Tc3Ru (space group P63/mmc); r²SCAN; unscreened free-electron (Drude) plasma energy: 7.36 eV; lowest principal unscreened plasma frequency: 6.59 eV; lowest bulk plasmon energy: 11.05 eV; total solar absorptance of an opaque surface: 30 %; light transmittance τ_v of a 10 nm layer: 10 %; hyperbolic spectral bandwidth Δ(ħω): 0.00 eV
HfNi4Pd (space group F-43m); r²SCAN; unscreened free-electron (Drude) plasma energy: 3.21 eV; lowest bulk plasmon energy: 9.42 eV; localized surface plasmon resonance quality factor −ε_1/ε_2 at 633 nm: 0.45; total solar absorptance of an opaque surface: 35 %; light transmittance τ_v of a 10 nm layer: 23 %; average interband ε₂ between 800 and 2500 nm: 62
BaBiO3 (barium bismuth oxide) (space group Imma); r²SCAN; unscreened free-electron (Drude) plasma energy: 3.71 eV; lowest principal unscreened plasma frequency: 3.45 eV; lowest bulk plasmon energy: 1.68 eV; interband transition threshold: 2.40 eV; extent of the optically clear region above the plasmon energy: 0.73 eV; total solar absorptance of an opaque surface: 59 %
Th2AuSi3 (space group P-6m2); r²SCAN; unscreened free-electron (Drude) plasma energy: 4.26 eV; lowest principal unscreened plasma frequency: 2.33 eV; lowest bulk plasmon energy: 15.09 eV; total solar absorptance of an opaque surface: 41 %; light transmittance τ_v of a 10 nm layer: 22 %; hyperbolic spectral bandwidth Δ(ħω): 0.00 eV
ScZr2Rh (space group I4/mmm); r²SCAN; unscreened free-electron (Drude) plasma energy: 3.84 eV; lowest principal unscreened plasma frequency: 2.86 eV; lowest bulk plasmon energy: 14.16 eV; localized surface plasmon resonance quality factor −ε_1/ε_2 at 633 nm: 0.23; total solar absorptance of an opaque surface: 39 %; light transmittance τ_v of a 10 nm layer: 24 %
Y2ScCu4Si4 (space group Immm); r²SCAN; unscreened free-electron (Drude) plasma energy: 3.16 eV; lowest principal unscreened plasma frequency: 2.37 eV; lowest bulk plasmon energy: 15.96 eV; total solar absorptance of an opaque surface: 50 %; light transmittance τ_v of a 10 nm layer: 25 %; hyperbolic spectral bandwidth Δ(ħω): 0.00 eV
YPd7Sb2 (space group I4/mmm); r²SCAN; unscreened free-electron (Drude) plasma energy: 4.19 eV; lowest principal unscreened plasma frequency: 4.11 eV; localized surface plasmon resonance quality factor −ε_1/ε_2 at 633 nm: 0.04; total solar absorptance of an opaque surface: 43 %; light transmittance τ_v of a 10 nm layer: 21 %; hyperbolic spectral bandwidth Δ(ħω): 0.00 eV
ordered Mg0.5Zn2.5Ga (space group Immm); r²SCAN; unscreened free-electron (Drude) plasma energy: 6.95 eV; lowest principal unscreened plasma frequency: 6.46 eV; lowest bulk plasmon energy: 12.68 eV; localized surface plasmon resonance quality factor −ε_1/ε_2 at 633 nm: 0.51; total solar absorptance of an opaque surface: 25 %; light transmittance τ_v of a 10 nm layer: 13 %
Y8SiSe4S3 (space group R-3m); r²SCAN; unscreened free-electron (Drude) plasma energy: 3.74 eV; lowest principal unscreened plasma frequency: 3.08 eV; lowest bulk plasmon energy: 17.11 eV; localized surface plasmon resonance quality factor −ε_1/ε_2 at 633 nm: 0.44; total solar absorptance of an opaque surface: 46 %; light transmittance τ_v of a 10 nm layer: 65 %
Ta4C2N (space group R-3m); r²SCAN; unscreened free-electron (Drude) plasma energy: 4.95 eV; lowest principal unscreened plasma frequency: 3.30 eV; total solar absorptance of an opaque surface: 42 %; light transmittance τ_v of a 10 nm layer: 21 %; average interband ε₂ between 800 and 2500 nm: 30
TaMnFeAl (space group F-43m); r²SCAN; unscreened free-electron (Drude) plasma energy: 3.28 eV; lowest bulk plasmon energy: 18.97 eV; total solar absorptance of an opaque surface: 47 %; light transmittance τ_v of a 10 nm layer: 25 %; average interband ε₂ between 800 and 2500 nm: 35
Sc2ZnIn2 (space group Amm2); r²SCAN; unscreened free-electron (Drude) plasma energy: 4.11 eV; lowest principal unscreened plasma frequency: 3.33 eV; lowest bulk plasmon energy: 13.00 eV; total solar absorptance of an opaque surface: 46 %; light transmittance τ_v of a 10 nm layer: 26 %; hyperbolic spectral bandwidth Δ(ħω): 0.00 eV
Ca3Cu4Ge4 (space group Immm); r²SCAN; unscreened free-electron (Drude) plasma energy: 3.85 eV; lowest principal unscreened plasma frequency: 3.46 eV; lowest bulk plasmon energy: 14.82 eV; total solar absorptance of an opaque surface: 49 %; light transmittance τ_v of a 10 nm layer: 42 %; hyperbolic spectral bandwidth Δ(ħω): 0.00 eV
Nb4AuIn (space group Cmmm); r²SCAN; unscreened free-electron (Drude) plasma energy: 5.09 eV; lowest principal unscreened plasma frequency: 3.90 eV; lowest bulk plasmon energy: 14.46 eV; localized surface plasmon resonance quality factor −ε_1/ε_2 at 633 nm: 0.12; total solar absorptance of an opaque surface: 39 %; light transmittance τ_v of a 10 nm layer: 22 %
ScHfSb2 (space group R-3m); r²SCAN; unscreened free-electron (Drude) plasma energy: 4.37 eV; lowest principal unscreened plasma frequency: 4.03 eV; lowest bulk plasmon energy: 16.67 eV; total solar absorptance of an opaque surface: 54 %; light transmittance τ_v of a 10 nm layer: 33 %; hyperbolic spectral bandwidth Δ(ħω): 0.00 eV
LaY2Ag6 (space group P6/mmm); r²SCAN; unscreened free-electron (Drude) plasma energy: 4.53 eV; lowest principal unscreened plasma frequency: 3.83 eV; lowest bulk plasmon energy: 10.17 eV; localized surface plasmon resonance quality factor −ε_1/ε_2 at 633 nm: 1.2; total solar absorptance of an opaque surface: 31 %; light transmittance τ_v of a 10 nm layer: 42 %
Pd3Pt3In2 (space group Pmmm); r²SCAN; unscreened free-electron (Drude) plasma energy: 4.86 eV; lowest principal unscreened plasma frequency: 4.59 eV; lowest bulk plasmon energy: 21.79 eV; localized surface plasmon resonance quality factor −ε_1/ε_2 at 633 nm: 0.35; total solar absorptance of an opaque surface: 36 %; light transmittance τ_v of a 10 nm layer: 18 %
La2C2O (space group C2/c); r²SCAN; unscreened free-electron (Drude) plasma energy: 1.93 eV; lowest principal unscreened plasma frequency: 0.60 eV; lowest bulk plasmon energy: 2.55 eV; extent of the optically clear region above the plasmon energy: 0.00 eV; total solar absorptance of an opaque surface: 59 %; light transmittance τ_v of a 10 nm layer: 59 %
Sr3Au3Zn2 (space group Cmcm); r²SCAN; unscreened free-electron (Drude) plasma energy: 3.24 eV; lowest principal unscreened plasma frequency: 2.50 eV; lowest bulk plasmon energy: 3.97 eV; extent of the optically clear region above the plasmon energy: 0.00 eV; localized surface plasmon resonance quality factor −ε_1/ε_2 at 633 nm: 0.54; total solar absorptance of an opaque surface: 35 %
Ca2Ni4AlSi3 (space group P-4m2); r²SCAN; unscreened free-electron (Drude) plasma energy: 4.69 eV; lowest principal unscreened plasma frequency: 3.87 eV; lowest bulk plasmon energy: 16.22 eV; localized surface plasmon resonance quality factor −ε_1/ε_2 at 633 nm: 0.50; total solar absorptance of an opaque surface: 34 %; light transmittance τ_v of a 10 nm layer: 38 %
Sc2CoZn (space group P4/mmm); r²SCAN; unscreened free-electron (Drude) plasma energy: 4.10 eV; lowest principal unscreened plasma frequency: 2.62 eV; lowest bulk plasmon energy: 13.57 eV; total solar absorptance of an opaque surface: 48 %; light transmittance τ_v of a 10 nm layer: 31 %; hyperbolic spectral bandwidth Δ(ħω): 0.00 eV
YAg4Si2 (space group Cmmm); r²SCAN; unscreened free-electron (Drude) plasma energy: 5.08 eV; lowest principal unscreened plasma frequency: 4.55 eV; lowest bulk plasmon energy: 12.17 eV; localized surface plasmon resonance quality factor −ε_1/ε_2 at 633 nm: 0.43; total solar absorptance of an opaque surface: 38 %; light transmittance τ_v of a 10 nm layer: 39 %
LaIrAsO (space group P4/nmm); r²SCAN; unscreened free-electron (Drude) plasma energy: 3.22 eV; lowest principal unscreened plasma frequency: 0.70 eV; lowest bulk plasmon energy: 4.18 eV; interband transition threshold: 0.53 eV; extent of the optically clear region above the plasmon energy: 0.00 eV; total solar absorptance of an opaque surface: 64 %
YCu3Zn2 (space group Cmmm); r²SCAN; unscreened free-electron (Drude) plasma energy: 6.02 eV; lowest principal unscreened plasma frequency: 5.56 eV; lowest bulk plasmon energy: 12.86 eV; localized surface plasmon resonance quality factor −ε_1/ε_2 at 633 nm: 1.8; total solar absorptance of an opaque surface: 27 %; light transmittance τ_v of a 10 nm layer: 49 %
Co5Ni4 (space group I4/mmm); r²SCAN; unscreened free-electron (Drude) plasma energy: 6.50 eV; lowest bulk plasmon energy: 12.10 eV; localized surface plasmon resonance quality factor −ε_1/ε_2 at 633 nm: 0.49; total solar absorptance of an opaque surface: 28 %; light transmittance τ_v of a 10 nm layer: 20 %; hyperbolic spectral bandwidth Δ(ħω): 0.00 eV
BaPd8P2 (space group C2/m); r²SCAN; unscreened free-electron (Drude) plasma energy: 3.61 eV; lowest principal unscreened plasma frequency: 2.58 eV; localized surface plasmon resonance quality factor −ε_1/ε_2 at 633 nm: 0.06; total solar absorptance of an opaque surface: 42 %; light transmittance τ_v of a 10 nm layer: 25 %; hyperbolic spectral bandwidth Δ(ħω): 0.00 eV
Fe3Ge2 (space group P-6m2); r²SCAN; unscreened free-electron (Drude) plasma energy: 4.51 eV; lowest principal unscreened plasma frequency: 3.65 eV; lowest bulk plasmon energy: 18.86 eV; localized surface plasmon resonance quality factor −ε_1/ε_2 at 633 nm: 0.04; total solar absorptance of an opaque surface: 43 %; light transmittance τ_v of a 10 nm layer: 24 %
LaRhSi (space group P213); r²SCAN; unscreened free-electron (Drude) plasma energy: 2.23 eV; lowest bulk plasmon energy: 13.73 eV; localized surface plasmon resonance quality factor −ε_1/ε_2 at 633 nm: 0.11; total solar absorptance of an opaque surface: 45 %; light transmittance τ_v of a 10 nm layer: 26 %; average interband ε₂ between 800 and 2500 nm: 34
SrZn11 (space group I41/amd); r²SCAN; unscreened free-electron (Drude) plasma energy: 4.21 eV; lowest principal unscreened plasma frequency: 3.88 eV; lowest bulk plasmon energy: 11.70 eV; localized surface plasmon resonance quality factor −ε_1/ε_2 at 633 nm: 0.38; total solar absorptance of an opaque surface: 29 %; light transmittance τ_v of a 10 nm layer: 9 %
Y4MgGa12 (space group Im-3m); r²SCAN; unscreened free-electron (Drude) plasma energy: 4.30 eV; lowest bulk plasmon energy: 13.99 eV; localized surface plasmon resonance quality factor −ε_1/ε_2 at 633 nm: 0.26; total solar absorptance of an opaque surface: 30 %; light transmittance τ_v of a 10 nm layer: 14 %; average interband ε₂ between 800 and 2500 nm: 58
Ca2NiPt2 (space group Immm); r²SCAN; unscreened free-electron (Drude) plasma energy: 3.54 eV; lowest principal unscreened plasma frequency: 2.67 eV; lowest bulk plasmon energy: 7.80 eV; localized surface plasmon resonance quality factor −ε_1/ε_2 at 633 nm: 0.11; total solar absorptance of an opaque surface: 46 %; light transmittance τ_v of a 10 nm layer: 34 %
BaYCuSi3 (space group Fmmm); r²SCAN; unscreened free-electron (Drude) plasma energy: 2.87 eV; lowest principal unscreened plasma frequency: 2.19 eV; lowest bulk plasmon energy: 12.46 eV; total solar absorptance of an opaque surface: 55 %; light transmittance τ_v of a 10 nm layer: 30 %; hyperbolic spectral bandwidth Δ(ħω): 0.00 eV